Calculated properties

Fe cluster of 6 atoms on the Si(111) surface, each top Si site bearing a single CH₃, unreacted with the surface | HSE06+D3(BJ)//r²SCAN+rVV10 (remark: the same calculation in r2SCAN+rVV10 missed its lab check; may include a change of the surface itself; an atom lies within the surface; the lowest form lies wholly beneath the top layer; rests on an intact structure that is metastable against reacting with the surface; the program warned about an electronic state; the flat form may be barely stable, or a saddle; its magnetic state differs between methods; the flat form isn't level) | ΔE(upright or heaped − flat-lying): 0.29 eV
aqueous [WO2(C4H3O5)(OH)]²⁻, distorted octahedral, singlet, ligand bound by 1 alcohol O and 2 carboxyl O; ligand, in any protonation state: L-malate | B3LYP-D4/C-PCM with no outer waters | highest harmonic vibrational frequency: 3780 cm^-1
β-Si3N4(0001) with 6.0 NH2 and 6.0 NH per nm², reaction N-H* + Mg(EtCp)2 → N-Mg(EtCp)* + EtCpH (first ligand exchange), 1.50 nm² cell | rev-vdW-DF2//r²SCAN+rVV10 (remark: r2SCAN+rVV10 missed its lab check on barriers) | reaction barrier with respect to the adsorbed initial state: 1.20 eV | TS energy relative to isolated reactants: 0.49 eV | activation barrier for the reverse reaction, starting from the adsorbed products: 0.43 eV
α-Al2O3 (R-3c), C on Al's site next to C on Al's site, charge -2, Ci symmetry | DFT-r2SCAN | C-C bond distance at the defect site: 1.306 Å | net spin magnetic moment: 0 Bohr magnetons
m-HfO₂(-111) chlorinated to 9.2 Cl per nm², ligand transfer Cl* + Zn(CH3)2 → CH3* + ZnCl(CH3), which hands CH3 to a top Hf atom (originally bonded to 4 O and 3 Cl), 1.31 nm² supercell | HSE06-D3(BJ)//r²SCAN+rVV10 (remark: r2SCAN+rVV10 missed its lab check on barriers; includes the strain of a crowded layer; the product has a lower form) | Ea,overall (largest rise from any state to a later one, incl. desorption): 1.92 eV
low quartz (SiO₂), defect pair of Zr on the Si site and Sn on the Si site, charge +1, spin 1/2, about C1 symmetry, nucleus: Si with 4 O at 1.60 to 1.61 Å, 3.38 Å from the atom with the most spin | DFT-HSE06 | Voronoi spin population of the atom: 0.000 electrons
wurtzite GaN, Cr on the Ga site, charge -1, spin 2, about C3v symmetry, nucleus: Ga with 4 N at 1.92 to 1.97 Å, 3.17 Å from the atom with the most spin, mean of 3 alike | r²SCAN on HSE06 geometries (remark: the isotropic part lacks core polarization; in a test radical the isotropic part was over 25% off the all-electron value) | gallium-69 contact hyperfine constant: 26.8 MHz | ⁶⁹Ga anisotropic hyperfine parameter b (A∥ = a + 2b): 0.89 MHz
pristine (110) surface of rutile TiO₂, ordered monolayer of the amine C4H11N (R-NH2 → RNH2*, R = butyl), areal density 2.61 nm⁻², 1-molecule supercell | optB88-vdW on rev-vdW-DF2 geometries (remark: this kind of calculation missed its lab check; sensitive to the slab's thickness; such changes were mostly too negative) | work function change upon coating (vacuum level shift, no band bending): -1.99 eV